Calculated properties

1. Sr2ZrTiO6 [P4/mbm]: rigid-ion Morse (force field) mean atomic volume 13 A^3/atom
2. Ruddlesden-Popper Sr2ZrO4: HSE06@PBE computed direct band gap 5.317 eV
3. GeSi3O8 [Fmm2], pressure: 6 GPa: DFT-PBEsol electron band mass 0.64 m₀
4. hexagonal antiperovskite NaBa3N: DFT-r2SCAN E_f -0.4 eV atom⁻¹